Simulation summary

Compound & System & Method & Remark & Binding energy (positive if bound) relative to 3 free H atoms (Fermi level at the CBM of 4H-SiC) [eV] \\
\hline
Si vacancy with added 3 H near the interface of nitrided SiO2 on 4H-SiC(11-20) & 2.2 Å on the 4H-SiC side of interface 1 & HISS & one site in one model; a nearby site is lower; a lower state of another sort isn't counted; not checked against measurements & 11.61 \\